Simulation summary

PBE+D3(BJ) run on monoclinic InSe (remark: without LO-TO splitting) finished: top optical phonon = 213 cm-1; vs experimental value: InSe (γ (3R), R3m): highest zone-centre phonon 225 cm⁻¹ (single crystal, A1 nonpolar mode, Raman scattering)
PET-OMat-S (machine-learned potential) run on BaSrMn2O6 (P-6m2) (remark: not the ground state; without LO-TO splitting) finished: top optical phonon = 652 cm-1
DFT-LDA run on zinc blende GeC (remark: without LO-TO splitting) finished: top optical phonon = 674 cm-1
MACE-MPA-0 (machine-learned potential) run on Mg3Sb2P4 (P-43m, #215) (remark: without LO-TO splitting) finished: top optical phonon = 253 cm-1